## Ge3La2S6 (R3m)
rVV10 results
bulk elastic modulus: 31 GPa

## Re5Ga (Cmmm), +3% biaxial strain in the (100) plane, other dimensions held
GGA-PBEsol results
calculated band gap: 0.00 eV

## La4 S2 Se1 Si1 (P2/m, No. 10), lattice fixed to that of Y4SiSeS2
rSCAN results
calculated band gap: 0.00 eV

## C1 Cr1 Ta1 (P3m1, No. 156), -0.75% isotropic strain within the (11-20) plane
r2SCAN+SOC results
density of electronic states g(E) within roughly 0.2 eV on either side of the Fermi level: 0.420 states/eV per atom
mean magnitude of the group velocity on the Fermi surface: 4.039 10⁵ m/s

## Pb3 S5 Se1 Sn3 (Cm, No. 8), +0.75% isotropic strain within the (100) plane
HSE results
remark: without LO-TO splitting
highest Γ-point phonon frequency: 240 cm⁻¹

## PtSnSeS2 (C2/m)
HISS results
calculated band gap: 2.33 eV

## cubic antiperovskite Mn3InN
PET-OMat-S (machine-learned potential) results
formation energy from the elements: -0.20 eV/atom

## As1 Bi1 Ca1 Mg1 Sr1 (Cmc21, No. 36)
GGA-PBEsol results
formation energy from the elements: -0.94 eV/atom

## Al1 Cu1 Rh2 (P4/mmm, No. 123)
GGA-PBEsol results
density of electronic states g(E) within roughly 0.2 eV on either side of the Fermi level: 0.996 states/eV per atom
mean magnitude of the group velocity on the Fermi surface: 2.753 10⁵ m/s
polycrystalline shear modulus in the Voigt-Reuss-Hill approximation: 88.68 GPa
isotropic Young's modulus in the Voigt–Reuss–Hill (VRH) scheme: 234.2 GPa
elastic stiffness coefficient c11: 370.2 GPa
elastic stiffness coefficient c12: 102.0 GPa

## Y2MgAl (P4/mmm)
HSE12s results
elastic stiffness coefficient c13: 43.24 GPa
elastic stiffness coefficient c33: 73.71 GPa
elastic stiffness coefficient c44: 61.98 GPa
νH: 0.222
polycrystalline P-wave velocity: 5.248 km s⁻¹
transverse wave speed cT in a polycrystalline solid: 3.139 km s⁻¹

## Al1 Ga2 In1 O6 (R-3, No. 148), +1.5% isotropic strain within the (0001) plane
r2SCAN+D3(BJ)-ATM results
remark: without LO-TO splitting
highest Γ-point phonon frequency: 681 cm⁻¹

## TiSe (P63/mmc), -1% uniaxial strain along [0001]
DFT-LDA results
density of electronic states g(E) within roughly 0.2 eV on either side of the Fermi level: 0.631 states/eV per atom
mean magnitude of the group velocity on the Fermi surface: 2.366 10⁵ m/s
elastic strain energy: 1.562 meV/atom
axial stress under uniaxial loading (tensile positive): -1.845 GPa